Calculated properties

compound  case  theory  remark  E_sol vs. Gd2O3 (bixbyite, consumed) and HfO2 (monoclinic, released) [eV per Gd]  dopant-induced shift in the vacuum-level step ΔE_vac (dopant side minus far side) [eV]
slab model of the monoclinic HfO2 (001) surface (P21/c, free-standing, 6 cation layers)  2×1 cell, bare, doped with 2 Gd for Hf and 1 O vacancy per 53 Å² cell, dopants in the outermost cation layer  PBEsol on r2SCAN+rVV10 geometries  not checked against measurements; includes a lasting rearrangement of the host  -0.325  -1.17